DFT results

HSE run on β-trisilicon tetranitride, substitutional calcium impurity at the silicon site (CaSi), charge state -2 (remark: its small supercell probably lowers the symmetry) finished: distance between Ca and its 2 nearest N neighbours = 2.11 angstrom, spring constant along the Ca–N axis for each of the 2 nearest N atoms = 12.1 eV/Å², interatomic distance r(Ca–N) to the 3rd through 4th closest N atoms = 2.13 angstrom, k_stretch(Ca–N) for the 3rd–4th nearest N = 11.0 eV/Å²